First-principles data

formula; system; functional; remark; co-adsorption energy of both molecules before reaction (negative if bound) [eV]
α-cristobalite SiO2(101) with 4.9 single silanols per nm²; "etch step (*NH)3SiF + HF(g) + HF(g) → (*NH)2SiF2 + *NH2 + HF(g) (HF breaking the Si-N back bond, with a second HF as the proton's relay; NH in place of three of the site's O neighbours), 1.63 nm² cell"; r2SCAN+rVV10; "not checked against measurements; a proton is already shared or passed in the adsorbed state"; -1.21